Computed values

Sc3AsS2 (space group Immm)
functional: r2SCAN
incompressibility: 100 GPa